Calculated properties

Calculations on (001)-oriented polar orthorhombic Hf₀.₅Zr₀.₅O₂ (space group Pca2_1) between short-circuited tantalum-terminated TaN(111) electrodes (8 cation planes thick, ordered alloy, rock-salt TaN strained to fit the film, abrupt single-domain model, polarization counted from cubic fluorite, with 1/2 O added and 1/2 H added for each outermost cation at its top interface) with spin-polarized r2SCAN+rVV10 on geometries relaxed without spin (remark: not checked against measurements; an electrode reconstructed) yield an energy of the up-polarized state relative to the down-polarized state of 0.10 J/m2.
Calculations on a short-circuited SrRuO₃/PbTiO₃/SrRuO₃ (001) capacitor with a tetragonal P4mm film and RuO₂-terminated electrodes (film of 17 cation layers ending in PbO, SrRuO₃ (cubic perovskite) electrodes matched to the film's in-plane lattice, ideal abrupt monodomain model, Ca substituted for every terminal cation at the top interface) with RPBE on r2SCAN+rVV10 geometries (remark: not checked against measurements) yield an energy of the up-polarized state relative to the down-polarized state of -0.06 J/m2.
Calculations on a wurtzite Al₀.₆₇Sc₀.₃₃N(0001) capacitor with short-circuited Mo(110) electrodes (8 cation planes thick, ordered alloy with zigzag chains of the rarer cation, bcc Mo strained to fit the film, single domain, with 1/3 O added for each outermost cation at its top interface) with PBEsol with a finer k-mesh on r2SCAN+rVV10 geometries (remark: not checked against measurements; an interface reacted) yield an energy of the up-polarized state relative to the down-polarized state of -0.61 J/m2.
Calculations on an MFM capacitor of tetragonal (P4mm) PbZr₀.₅Ti₀.₅O₃ (001) with its Co-terminated CoAl(001) top and bottom electrodes shorted (16 cation planes thick, ending in (Zr,Ti)O2 below and PbO above, ordered alloy, CsCl-type CoAl strained to fit the film, abrupt single-domain model) with spin-polarized r2SCAN+rVV10 on geometries relaxed without spin (remark: not checked against measurements; an energy is sensitive to spin) yield an energy of the up-polarized state relative to the down-polarized state of 0.27 J/m2.
Calculations on a shorted capacitor of polar (Pca21) Hf0.5Zr0.5O2 (001) on Ti-ended TiN(111) and under RuAl(110) (8 cation planes thick, ordered alloy, rock-salt TiN and CsCl-type RuAl strained to fit the film, abrupt single-domain model, polarization counted from cubic fluorite) with spin-polarized r2SCAN+rVV10 on geometries relaxed without spin (remark: not checked against measurements) yield an energy of the up-polarized state relative to the down-polarized state of -0.84 J/m2.
With LDA on r2SCAN+rVV10 geometries, we obtain for a ferroelectric o-phase (Pca21) HfO₂ (001) layer between two grounded Mo (110) contacts (8 cation planes thick, bcc Mo strained to fit the film, abrupt single-domain model, polarization counted from cubic fluorite, with 1 O added for each outermost cation at its top interface) (remark: not checked against measurements; an energy is sensitive to the k-mesh) an energy of the up-polarized state relative to the down-polarized state of -0.35 J/m2.